Simulation summary

Ca3FeNb2O9 (P-3m1, no. 164); PET-OMat-S (machine-learned potential); lowest zone-center optical phonon frequency (negative if imaginary): -170.9 cm^-1
CeFeGa2 (Cmcm); PET-OMat-S (machine-learned potential); lowest zone-center optical phonon frequency (negative if imaginary): 65.07 cm^-1
YAl2CNO (R-3m); MACE-MPA-0+D3(BJ) (machine-learned potential); lowest zone-center optical phonon frequency (negative if imaginary): 90.23 cm^-1
Hg2ZnO3 (Cmc2_1, no. 36); GGA-PBEsol; lowest zone-center optical phonon frequency (negative if imaginary): 31.70 cm^-1
SnGe2SeTe2 (Immm); PET-OMat-S (machine-learned potential); lowest zone-center optical phonon frequency (negative if imaginary): -90.67 cm^-1
Cs2MgPbP2 (P-4m2, no. 115); PET-OMat-S (machine-learned potential); lowest zone-center optical phonon frequency (negative if imaginary): 41.46 cm^-1
Hg3ZnSe2Te2 (R3m, no. 160); PET-OMat-S (machine-learned potential); lowest zone-center optical phonon frequency (negative if imaginary): 16.99 cm^-1
Co2WSi3 (P-4m2, no. 115); SOGGA; lowest zone-center optical phonon frequency (negative if imaginary): 196.1 cm^-1
cooperite (PtS), biaxially strained by +1.5% in the (001) plane; r²SCAN; lowest zone-center optical phonon frequency (negative if imaginary): 107.2 cm^-1
SnNi3S4 (P-43m, no. 215); GGA-PBEsol; lowest zone-center optical phonon frequency (negative if imaginary): 83.06 cm^-1
Au8Li (I4/mmm, no. 139); MACE-MPA-0 (machine-learned potential); lowest zone-center optical phonon frequency (negative if imaginary): 54.48 cm^-1
Al2TaC2 (Immm, no. 71); HSE; lowest zone-center optical phonon frequency (negative if imaginary): 143.8 cm^-1
RbCuCaS2 (Cmme); PET-OMAD-S (machine-learned potential); lowest zone-center optical phonon frequency (negative if imaginary): -47.28 cm^-1
K2TaNbO6 (Cm), +2% uniaxial strain along [001], other dimensions held; GGA-PBEsol; lowest zone-center optical phonon frequency (negative if imaginary): 74.36 cm^-1; mean electronic dielectric constant ε_∞: 5.321; orientationally averaged refractive index in the long-wavelength limit: 2.307; vs measured: KTa0.5Nb0.5O3 (alloy): refractive index = 2.275 (film, at 488 nm)
Pd2PTe3 (P-3m1, no. 164); GGA-PBEsol; lowest zone-center optical phonon frequency (negative if imaginary): 69.74 cm^-1
La2YScGa4 (P4/mmm); PET-OMAD-S (machine-learned potential); lowest zone-center optical phonon frequency (negative if imaginary): 29.50 cm^-1
Hf4Si2CN (P-3m1, no. 164); MACE-MPA-0 (machine-learned potential); lowest zone-center optical phonon frequency (negative if imaginary): 60.29 cm^-1
MnFeZn4 (Immm, no. 71); GGA-PBEsol; lowest zone-center optical phonon frequency (negative if imaginary): 30.66 cm^-1
NaRuO3 (P2_1/c, no. 14); GGA-PBEsol; lowest zone-center optical phonon frequency (negative if imaginary): 26.02 cm^-1
TaMnPd6 (P4/mmm, no. 123); r²SCAN; lowest zone-center optical phonon frequency (negative if imaginary): 105.4 cm^-1
Lu2S2Te (Immm, no. 71); PET-OMat-S (machine-learned potential); lowest zone-center optical phonon frequency (negative if imaginary): 34.05 cm^-1
ordered Sn0.5Ge0.5S2 (P-42c, no. 112); r²SCAN; lowest zone-center optical phonon frequency (negative if imaginary): 80.20 cm^-1
NaIn2I3 (Immm, no. 71); GGA-PBEsol; lowest zone-center optical phonon frequency (negative if imaginary): 18.52 cm^-1; mean electronic dielectric constant ε_∞: 6.537; orientationally averaged refractive index in the long-wavelength limit: 2.557
LiRuC2O6 (R-3, no. 148); PET-OMat-S (machine-learned potential); lowest zone-center optical phonon frequency (negative if imaginary): 218.9 cm^-1
BaSrP2O6 (Cm, no. 8); MACE-MPA-0 (machine-learned potential); lowest zone-center optical phonon frequency (negative if imaginary): -115.3 cm^-1
TaSSe, sheet; PET-OMat-S (machine-learned potential); lowest zone-center optical phonon frequency (negative if imaginary): 156.5 cm^-1
MgMn2Hg2Te5 (Imm2); PET-OMat-S (machine-learned potential); lowest zone-center optical phonon frequency (negative if imaginary): 20.98 cm^-1
ordered Ge0.3Si0.7 (Cm, no. 8); PET-OMat-S (machine-learned potential); lowest zone-center optical phonon frequency (negative if imaginary): 96.09 cm^-1
SrYFe2O5 (P4/mmm, no. 123); GGA-PBEsol; lowest zone-center optical phonon frequency (negative if imaginary): 83.19 cm^-1
CsSnTe2 (I4/mcm, no. 140); SevenNet-l3i5 (machine-learned potential); lowest zone-center optical phonon frequency (negative if imaginary): -61.62 cm^-1
La8Cu2Ag (C2/m, no. 12); PET-MAD-S 1.6 (machine-learned potential); lowest zone-center optical phonon frequency (negative if imaginary): -26.49 cm^-1
C4H10N2O4 (P2_12_12_1, no. 19), at a pressure of 8 GPa; rVV10; lowest zone-center optical phonon frequency (negative if imaginary): 52.76 cm^-1